Within r²SCAN+rVV10, Cd5HgLi12S12 (Cmm2) is found to have an enthalpy of formation of -1.15 eV atom⁻¹.

Within r²SCAN+U+rVV10, Cu2LaO4 (C2/c) is found to have a G of 52 GPa and a modulus of elasticity in tension of 141 GPa.

Within HSE06, ordered RuGe0.75Si0.25 (R3) is found to have a calculated bandgap energy of 0.62 eV.

Within r²SCAN, Co4GeB (Pnma) is found to have a density of 8.60 g cm⁻³, a decomposition energy (negative if stable) of 83 meV per atom, an E_coh of 4.88 eV atom⁻¹ and a N(EF) of 0.49 per eV per atom.

Li2BeSi2Te2Se4 (Fdd2) was studied in r²SCANh, where its calculated bandgap energy equals 2.83 eV.

Within r²SCAN, Hf3GeO8 (I-42m) is found to have a density of 9.45 g cm⁻³, a decomposition energy (negative if stable) of 14 meV per atom and an E_coh of 7.12 eV atom⁻¹.

Within r²SCAN+rVV10, Cu7Fr (C2/m) is found to have a density of 5.97 g cm⁻³, a decomposition energy (negative if stable) of 116 meV per atom and a N(EF) of 0.41 per eV per atom.

InGaAs2 (P-4m2) was studied in r²SCAN+rVV10, where its calculated bandgap energy equals 0.37 eV. As measured, Ga0.5In0.5As (alloy, F-43m) has a band gap of 0.81 eV.